Calculated properties

4Hc-tantalum diselenide, point defect Sn$_\text{Se}$ (site 1 of 4), 1 in every 24 substituted by rev-vdW-DF2 → average DOS within approximately ±0.4 eV of the Fermi level 0.605 states/eV per atom